Calculated properties

[EAM (force field)] FePd2Au in R-3m: elastic constant C44 = 39.58 GPa, Poisson's ratio (Hill average) = 0.381, longitudinal speed of sound in a polycrystal = 4.198 km/s, transverse speed of sound in a polycrystal = 1.840 km/s, elastic Debye temperature = 253.0 K
[DFT (PBEsol)] Li3TeS3F in R3m, rhombohedral: elastic constant C44 = 3.14 GPa, Poisson's ratio (Hill average) = 0.357, hole mass (harmonic mean over directions) = 1.024 m_e
[DFT (PBEsol)] Pt5La2Si2 in P4/mmm, tetragonal, constrained to the Y2Pt5Si2 lattice: elastic constant C44 = 95.55 GPa, Poisson's ratio (Hill average) = 0.378, longitudinal speed of sound in a polycrystal = 4.509 km/s, transverse speed of sound in a polycrystal = 1.995 km/s, elastic Debye temperature = 261.8 K
[HISS] ZrMnIrGe in F-43m: elastic constant C44 = 126.7 GPa, Poisson's ratio (Hill average) = 0.272, longitudinal speed of sound in a polycrystal = 5.713 km/s, transverse speed of sound in a polycrystal = 3.196 km/s, elastic Debye temperature = 432.2 K
[DFT (r2SCAN)] ZnRu2Nb in Fm-3m, cubic: elastic constant C44 = 112.3 GPa, Poisson's ratio (Hill average) = 0.329, longitudinal speed of sound in a polycrystal = 5.859 km/s, transverse speed of sound in a polycrystal = 2.960 km/s, elastic Debye temperature = 404.7 K
[PET-MAD-S 1.6 (machine-learned potential)] PbRuLa in P4/nmm, tetragonal: elastic constant C44 = 13.43 GPa, Poisson's ratio (Hill average) = 0.329
[PET-OMat-S (machine-learned potential)] MgHg2SeTe2 in P3m1, trigonal: elastic constant C44 = 11.98 GPa, Poisson's ratio (Hill average) = 0.330, longitudinal speed of sound in a polycrystal = 2.930 km/s, transverse speed of sound in a polycrystal = 1.475 km/s, elastic Debye temperature = 152.6 K
[PET-MAD-S 1.6+D3(BJ) (machine-learned potential)] Ga7P2As3Sb2 in R3m, rhombohedral: elastic constant C44 = 35.39 GPa, Poisson's ratio (Hill average) = 0.246, Vickers hardness (empirical estimate) = 5.962 GPa, longitudinal speed of sound in a polycrystal = 4.757 km/s, transverse speed of sound in a polycrystal = 2.762 km/s, elastic Debye temperature = 319.3 K
[PET-OMat-S (machine-learned potential)] Ag2Sc3 in I4/mmm, tetragonal: elastic constant C44 = 50.76 GPa, Poisson's ratio (Hill average) = 0.301, longitudinal speed of sound in a polycrystal = 4.454 km/s, transverse speed of sound in a polycrystal = 2.378 km/s, elastic Debye temperature = 284.6 K
[PET-OMat-S (machine-learned potential)] Co2MoCrTi4 in P4/mmm, tetragonal: elastic constant C44 = 53.39 GPa, Poisson's ratio (Hill average) = 0.332, longitudinal speed of sound in a polycrystal = 5.877 km/s, transverse speed of sound in a polycrystal = 2.946 km/s, elastic Debye temperature = 407.3 K
[PET-OMat-S (machine-learned potential)] Ga2Sc3Y3N8 in R3m, rhombohedral: elastic constant C44 = 74.27 GPa, Poisson's ratio (Hill average) = 0.315, longitudinal speed of sound in a polycrystal = 7.030 km/s, transverse speed of sound in a polycrystal = 3.653 km/s, elastic Debye temperature = 527.8 K
[MACE-MPA-0 (machine-learned potential)] Cu2MgCaAs2 in P-3m1, trigonal: elastic constant C44 = 20.75 GPa, Poisson's ratio (Hill average) = 0.322, longitudinal speed of sound in a polycrystal = 4.259 km/s, transverse speed of sound in a polycrystal = 2.182 km/s, elastic Debye temperature = 275.1 K